First-principles data

| Crystal | Symmetry | Theory | Remark | Result |
|---|---|---|---|---|
| Cd<sub>4</sub>PbS<sub>5</sub> | I4/mmm | PET-MAD-S 1.6 (machine-learned potential) | - | C<sub>44</sub> 29.98 GPa; Poisson's ratio (Voigt–Reuss–Hill average) 0.297; polycrystalline longitudinal elastic wave velocity v<sub>l</sub> 4.248 km/s; transverse elastic wave velocity in the polycrystal 2.283 km/s; Debye temperature from elastic wave velocities 272.8 K |
| TaCoAl<sub>5</sub> | P4/mmm | EAM (force field) | doubtful: it relaxed to a cell whose proportions differ from the given one's by over 8% | C<sub>44</sub> 32.88 GPa; Poisson's ratio (Voigt–Reuss–Hill average) 0.381; polycrystalline longitudinal elastic wave velocity v<sub>l</sub> 4.090 km/s; transverse elastic wave velocity in the polycrystal 1.792 km/s; Debye temperature from elastic wave velocities 234.9 K |
| SrMgAg<sub>2</sub>Zn<sub>2</sub> | P-3m1 | PET-OMAD-S (machine-learned potential) | - | C<sub>44</sub> 19.39 GPa; Poisson's ratio (Voigt–Reuss–Hill average) 0.298; polycrystalline longitudinal elastic wave velocity v<sub>l</sub> 3.724 km/s; transverse elastic wave velocity in the polycrystal 1.996 km/s; Debye temperature from elastic wave velocities 240.5 K |
| CaIrP | P-6m2 | PET-OMat-S (machine-learned potential) | - | C<sub>44</sub> 33.50 GPa; Poisson's ratio (Voigt–Reuss–Hill average) 0.315; polycrystalline longitudinal elastic wave velocity v<sub>l</sub> 4.691 km/s; transverse elastic wave velocity in the polycrystal 2.436 km/s; Debye temperature from elastic wave velocities 299.4 K |
| Mg3Ir2PtIn3 | P-62m | SevenNet-l3i5 (machine-learned potential) | - | C<sub>44</sub> 29.00 GPa; Poisson's ratio (Voigt–Reuss–Hill average) 0.369; polycrystalline longitudinal elastic wave velocity v<sub>l</sub> 3.701 km/s; transverse elastic wave velocity in the polycrystal 1.686 km/s; Debye temperature from elastic wave velocities 215.9 K |
| BaCaAg<sub>2</sub>P<sub>2</sub> | P-3m1 | DFT-PBEsol | - | C<sub>44</sub> 35.69 GPa; Poisson's ratio (Voigt–Reuss–Hill average) 0.257; polycrystalline longitudinal elastic wave velocity v<sub>l</sub> 4.511 km/s; transverse elastic wave velocity in the polycrystal 2.581 km/s; Debye temperature from elastic wave velocities 302.8 K |
| CaZnO2 | R-3m | DFT-PBEsol | - | C<sub>44</sub> -1.74 GPa |
| In<sub>3</sub>Al<sub>3</sub>Sb<sub>2</sub>As<sub>4</sub> | P3m1 | DFT-PBEsol | - | C<sub>44</sub> 25.17 GPa; Poisson's ratio (Voigt–Reuss–Hill average) 0.284; Vickers hardness (empirical model) 4.240 GPa; polycrystalline longitudinal elastic wave velocity v<sub>l</sub> 4.377 km/s; transverse elastic wave velocity in the polycrystal 2.402 km/s; Debye temperature from elastic wave velocities 264.0 K |
| Ti<sub>4</sub>GaPb | P-6m2 | HSE03 | - | C<sub>44</sub> 61.67 GPa; Poisson's ratio (Voigt–Reuss–Hill average) 0.285; polycrystalline longitudinal elastic wave velocity v<sub>l</sub> 5.285 km/s; transverse elastic wave velocity in the polycrystal 2.898 km/s; Debye temperature from elastic wave velocities 370.9 K |
| PtZn<sub>3</sub> | P6<sub>3</sub>/mmc | PET-MAD-S 1.6 (machine-learned potential) | - | C<sub>44</sub> 45.27 GPa; Poisson's ratio (Voigt–Reuss–Hill average) 0.314; polycrystalline longitudinal elastic wave velocity v<sub>l</sub> 4.038 km/s; transverse elastic wave velocity in the polycrystal 2.102 km/s; Debye temperature from elastic wave velocities 290.4 K |
| BaCaMg | P4/nmm | PET-OMAD-S (machine-learned potential) | - | C<sub>44</sub> 12.37 GPa; Poisson's ratio (Voigt–Reuss–Hill average) 0.244; polycrystalline longitudinal elastic wave velocity v<sub>l</sub> 3.055 km/s; transverse elastic wave velocity in the polycrystal 1.777 km/s; Debye temperature from elastic wave velocities 172.4 K |
| LiYTe2 | R-3m | PET-OMAD-S (machine-learned potential) | - | C<sub>44</sub> 19.06 GPa; Poisson's ratio (Voigt–Reuss–Hill average) 0.202; polycrystalline longitudinal elastic wave velocity v<sub>l</sub> 3.346 km/s; transverse elastic wave velocity in the polycrystal 2.045 km/s; Debye temperature from elastic wave velocities 222.7 K |
| Hg<sub>5</sub>S<sub>2</sub>Se<sub>3</sub> | R3m | Stillinger-Weber (force field) | - | C<sub>44</sub> 18.68 GPa; Poisson's ratio (Voigt–Reuss–Hill average) 0.340; polycrystalline longitudinal elastic wave velocity v<sub>l</sub> 3.257 km/s; transverse elastic wave velocity in the polycrystal 1.604 km/s; Debye temperature from elastic wave velocities 179.0 K |
| hexagonal LuZrCu2Ga2 | P-6m2 | PET-MAD-S 1.6 (machine-learned potential) | - | C<sub>44</sub> 63.68 GPa; Poisson's ratio (Voigt–Reuss–Hill average) 0.265; polycrystalline longitudinal elastic wave velocity v<sub>l</sub> 4.483 km/s; transverse elastic wave velocity in the polycrystal 2.534 km/s; Debye temperature from elastic wave velocities 324.9 K |
| LaRh<sub>2</sub>In<sub>2</sub>B | P4/mmm | PET-OMat-S (machine-learned potential) | - | C<sub>44</sub> 51.73 GPa; Poisson's ratio (Voigt–Reuss–Hill average) 0.311; polycrystalline longitudinal elastic wave velocity v<sub>l</sub> 4.437 km/s; transverse elastic wave velocity in the polycrystal 2.325 km/s; Debye temperature from elastic wave velocities 289.1 K |
| CuIn<sub>3</sub>As<sub>2</sub>S<sub>2</sub> | P-4m2 | DFT-PBEsol | - | C<sub>44</sub> 32.44 GPa; Poisson's ratio (Voigt–Reuss–Hill average) 0.327; polycrystalline longitudinal elastic wave velocity v<sub>l</sub> 4.273 km/s; transverse elastic wave velocity in the polycrystal 2.165 km/s; Debye temperature from elastic wave velocities 249.4 K |